[r²SCAN] CdZn3In2Al2As4S4 [Cmm2]: shallow-donor binding energy in the hydrogenic effective-mass approximation = 13.5 meV, donor Bohr radius = 46.0 Å, static dielectric constant for point-charge screening = 11.5
[r²SCAN] ordered Cs0.75Rb0.25RaBiTeO6 [P-42m, #111]: shallow-donor binding energy in the hydrogenic effective-mass approximation = 5.13 meV, donor Bohr radius = 45.3 Å, static dielectric constant for point-charge screening = 31.2
[r²SCAN] Ag2HgSiS4 [I-42m, #121]: shallow-donor binding energy in the hydrogenic effective-mass approximation = 18.1 meV, donor Bohr radius = 31.1 Å, static dielectric constant for point-charge screening = 13.0
[r²SCAN] BaSrSiO4 [P212121]: shallow-donor binding energy in the hydrogenic effective-mass approximation = 66.26 meV, donor Bohr radius = 8.6 Å, static dielectric constant for point-charge screening = 13.1